DFT results

The (11-20) surface of Na3LaCl6 in R-3 (10.5 Å film) was studied in PBEsol+D3(BJ) (remark: doubtful: it includes the strain energy of another functional's geometry), where its surface formation energy equals 0.48 J/m^2.
A (1 0 0) slab of tetragonal CaMgGa3 in I-4m2, No. 119 (thickness t = 8.5 Å) was studied in AM05 (remark: doubtful: it includes the strain energy of another functional's geometry), where its surface formation energy equals 0.95 J/m^2.